Computed values

At the r2SCAN level, Pt5ZnAs (P4/mmm) shows a superconducting gap Δ of 0.020 meV, a λ_L of 53 nm, a coherence length ξ of 3800 nm, a γ (with electron-phonon mass enhancement) of 10 mJ/(K² mol of formula units), a spin-summed density of states at the Fermi energy of 0.45 per eV per atom and a plasma frequency ω_p of 4.4 eV. At the r²SCAN + SOC level, electrons in SrAs3 (C2/m) (remark: The undoped crystal's own electrons and holes change the coefficient by 10 μV/K or more up to 10²⁰ per cm³ at 300 K, up to 10²⁰ at 600 K and up to 10²⁰ at 900 K, and the second set's often at heavier doping and lower temperature too. Those values, of which some even have their sign reversed, hang on the overlap, and on giving electrons and holes the same relaxation time. r2SCAN can close a real gap) shows a (S²σ/τ)_max at T = 300 K of 8.4 ×10¹⁰ W/(m K² s), a (S²σ/τ)_max at T = 600 K of 30 ×10¹⁰ W/(m K² s) and a (S²σ/τ)_max at T = 900 K of 55 ×10¹⁰ W/(m K² s).